(010) Ga3Al2As4Sb surface (Cm), t_film = 8.2 Å
functional: DFT-PBEsol
VBM depth below vacuum: 5.0 eV

Cs2SnZn2Te4 (C2/m), (010) surface, 9.0 Å film
functional: DFT-PBEsol
VBM depth below vacuum: 4.0 eV

(100) strontium tellurate surface (Pbcn), t_film = 8.4 Å
functional: DFT (LDA)
VBM depth below vacuum: 6.7 eV

Cu2SnBr6 (R-3), freestanding sheet, N = 3 layers
functional: DFT (LDA)
VBM depth below vacuum: 6.1 eV